First-principles data

When Al on La's site in hexagonal La2O3 (space group P-3m1) (net spin 1 μB at charge +1 and 0 μB at charge 0) is calculated with r2SCAN + one-dimensional multiphonon theory with HSE06 coupling (remark: the host also self-traps holes; from an extrapolated curve; such values missed their lab check badly, and real capture can be far faster), the direct multiphonon capture cross-section at 300 K (hole capture at charge 0) is 1.5e-17 cm².

When the 8-formula-unit SrHfO3 perovskite supercell with 1 Al substituted for Hf and 1 F for O (lowest arrangement found, stress-free, space group P1, pseudocubic axes a ≤ b ≤ c) is calculated with PBEsol on r2SCAN+rVV10 geometries (remark: not checked against measurements), the mean Born effective charge of Al along a is 3.67 e, the mean Born effective charge of Al along b is 3.69 e, the mean Born effective charge of Al along c is 3.19 e, the mean Born effective charge of O along a is -2.68 e, the mean Born effective charge of O along b is -2.68 e and the mean Born effective charge of O along c is -2.60 e.